Computed values

DFT-r2SCAN predicts that Ni$_{6}$Ge$_{2}$P (space group P$\bar{6}$2m, No. 189) has a small-sphere absorption in water over the 400–700 nm range of 17 μm²/μm³ and a small-sphere absorption in water over the 700–1350 nm range of 3.5 μm²/μm³.
DFT-r2SCAN predicts that V$_{6}$IrGe (space group Pm$\bar{3}$, No. 200) has a small-sphere absorption in water over the 400–700 nm range of 10 μm²/μm³ and a small-sphere absorption in water over the 700–1350 nm range of 2.6 μm²/μm³.
DFT-r2SCAN predicts that Ba$_{3}$In$_{4}$Ge$_{2}$ (space group C2/m, No. 12) has a small-sphere absorption in water over the 400–700 nm range of 14 μm²/μm³ and a small-sphere absorption in water over the 700–1350 nm range of 5.7 μm²/μm³.
DFT-r2SCAN predicts that MgZr (space group P4/nmm) has a small-sphere absorption in water over the 400–700 nm range of 12 μm²/μm³ and a small-sphere absorption in water over the 700–1350 nm range of 3.7 μm²/μm³.
DFT-r2SCAN gives Cu3Zn (space group Pmmn) a small-sphere absorption in water over the 400–700 nm range of 24 μm²/μm³ and a small-sphere absorption in water over the 700–1350 nm range of 1.8 μm²/μm³.
DFT-r2SCAN predicts that FePd2 (space group I4/mmm) has a small-sphere absorption in water over the 400–700 nm range of 15 μm²/μm³ and a small-sphere absorption in water over the 700–1350 nm range of 4.2 μm²/μm³.
DFT-r2SCAN gives TaWFe$_{4}$ (space group F$\bar{4}$3m, No. 216) a small-sphere absorption in water over the 400–700 nm range of 11 μm²/μm³ and a small-sphere absorption in water over the 700–1350 nm range of 4.0 μm²/μm³.
DFT-r2SCAN predicts that ErCuAs$_{2}$ (space group P4/nmm, No. 129) has a small-sphere absorption in water over the 400–700 nm range of 16 μm²/μm³ and a small-sphere absorption in water over the 700–1350 nm range of 6.0 μm²/μm³.
DFT-r2SCAN gives NdIr$_{2}$B$_{2}$ (space group Fddd, No. 70) a small-sphere absorption in water over the 400–700 nm range of 11 μm²/μm³ and a small-sphere absorption in water over the 700–1350 nm range of 9.8 μm²/μm³.
DFT-r2SCAN predicts that CaNiPdSi$_{2}$ (space group I$\bar{4}$m2, No. 119) has a small-sphere absorption in water over the 400–700 nm range of 26 μm²/μm³ and a small-sphere absorption in water over the 700–1350 nm range of 5.9 μm²/μm³.
DFT-r2SCAN predicts that La$_{2}$PdCu$_{4}$Ga$_{3}$ (space group P$\bar{4}$m2, No. 115) has a small-sphere absorption in water over the 400–700 nm range of 25 μm²/μm³ and a small-sphere absorption in water over the 700–1350 nm range of 5.1 μm²/μm³.
DFT-r2SCAN gives La8MgCu2 (space group C2/m) a small-sphere absorption in water over the 400–700 nm range of 19 μm²/μm³ and a small-sphere absorption in water over the 700–1350 nm range of 3.9 μm²/μm³.
DFT-r2SCAN predicts that Ta3PdAu (space group I4mm) has a small-sphere absorption in water over the 400–700 nm range of 11 μm²/μm³ and a small-sphere absorption in water over the 700–1350 nm range of 5.1 μm²/μm³.
DFT-r2SCAN predicts that IrPdP (space group P4/nmm) has a small-sphere absorption in water over the 400–700 nm range of 13 μm²/μm³ and a small-sphere absorption in water over the 700–1350 nm range of 3.8 μm²/μm³.
r2SCAN+rVV10 gives YSb$_{4}$Te$_{7}$ (space group P$\bar{3}$m1, No. 164) a small-sphere absorption in water over the 400–700 nm range of 9.2 μm²/μm³ and a small-sphere absorption in water over the 700–1350 nm range of 2.3 μm²/μm³.
DFT-r2SCAN gives Y5PdZn4 (space group P4/mmm) a small-sphere absorption in water over the 400–700 nm range of 19 μm²/μm³ and a small-sphere absorption in water over the 700–1350 nm range of 7.5 μm²/μm³.
DFT-r2SCAN predicts that ZrTaNb$_{4}$ (space group C2/m, No. 12) has a small-sphere absorption in water over the 400–700 nm range of 15 μm²/μm³ and a small-sphere absorption in water over the 700–1350 nm range of 3.8 μm²/μm³.
DFT-r2SCAN predicts that VNi4Zn (space group C2/m) has a small-sphere absorption in water over the 400–700 nm range of 12 μm²/μm³ and a small-sphere absorption in water over the 700–1350 nm range of 3.4 μm²/μm³.
DFT-r2SCAN gives MgAg$_{2}$In (space group P6$_{3}$/mmc, No. 194) a small-sphere absorption in water over the 400–700 nm range of 11 μm²/μm³ and a small-sphere absorption in water over the 700–1350 nm range of 6.7 μm²/μm³.
DFT-r2SCAN predicts that Ca$_{2}$AgIn (space group Pmma, No. 51) has a small-sphere absorption in water over the 400–700 nm range of 32 μm²/μm³ and a small-sphere absorption in water over the 700–1350 nm range of 5.8 μm²/μm³.
DFT-r2SCAN predicts that Ti2Pd8P (space group Immm) has a small-sphere absorption in water over the 400–700 nm range of 10 μm²/μm³ and a small-sphere absorption in water over the 700–1350 nm range of 3.1 μm²/μm³.
r2SCAN+rVV10 gives SrZn$_{3}$Sb$_{3}$ (space group R$\bar{3}$, No. 148) a small-sphere absorption in water over the 400–700 nm range of 7.0 μm²/μm³ and a small-sphere absorption in water over the 700–1350 nm range of 9.3 μm²/μm³.
DFT-r2SCAN predicts that Sr$_{3}$Cu$_{2}$O$_{7}$ (space group I4/mmm, No. 139) has a small-sphere absorption in water over the 400–700 nm range of 51 μm²/μm³ and a small-sphere absorption in water over the 700–1350 nm range of 11 μm²/μm³.
DFT-r2SCAN predicts that La$_{4}$Ga$_{2}$Ge$_{5}$ (space group P2/m, No. 10) has a small-sphere absorption in water over the 400–700 nm range of 14 μm²/μm³ and a small-sphere absorption in water over the 700–1350 nm range of 5.0 μm²/μm³.
DFT-r2SCAN gives Sr$_{2}$MgZn$_{3}$Al$_{4}$ (space group P$\bar{4}$m2, No. 115) a small-sphere absorption in water over the 400–700 nm range of 15 μm²/μm³ and a small-sphere absorption in water over the 700–1350 nm range of 7.4 μm²/μm³.
DFT-r2SCAN gives AgTa$_{2}$O$_{6}$ (space group P4/mmm, No. 123) a small-sphere absorption in water over the 400–700 nm range of 2.9 μm²/μm³ and a small-sphere absorption in water over the 700–1350 nm range of 6.4 μm²/μm³.
DFT-r2SCAN gives Ca$_{4}$Pd$_{2}$Ag$_{3}$ (space group P$\bar{3}$m1, No. 164) a small-sphere absorption in water over the 400–700 nm range of 40 μm²/μm³ and a small-sphere absorption in water over the 700–1350 nm range of 5.2 μm²/μm³.
DFT-r2SCAN gives ZrIr$_{2}$Zn (space group Fm$\bar{3}$m, No. 225) a small-sphere absorption in water over the 400–700 nm range of 13 μm²/μm³ and a small-sphere absorption in water over the 700–1350 nm range of 3.2 μm²/μm³.
DFT-r2SCAN gives Sc$_{3}$Ni$_{4}$P$_{4}$ (space group Immm, No. 71) a small-sphere absorption in water over the 400–700 nm range of 14 μm²/μm³ and a small-sphere absorption in water over the 700–1350 nm range of 4.8 μm²/μm³.
DFT-r2SCAN predicts that MgMn$_{2}$Ni$_{9}$ (space group P4/mmm, No. 123) has a small-sphere absorption in water over the 400–700 nm range of 13 μm²/μm³ and a small-sphere absorption in water over the 700–1350 nm range of 5.0 μm²/μm³.
DFT-r2SCAN gives AgSeS (space group P2/m) a small-sphere absorption in water over the 400–700 nm range of 17 μm²/μm³ and a small-sphere absorption in water over the 700–1350 nm range of 29 μm²/μm³.
DFT-r2SCAN gives Ni$_{2}$RhPt (space group P4/mmm, No. 123) a small-sphere absorption in water over the 400–700 nm range of 12 μm²/μm³ and a small-sphere absorption in water over the 700–1350 nm range of 2.8 μm²/μm³.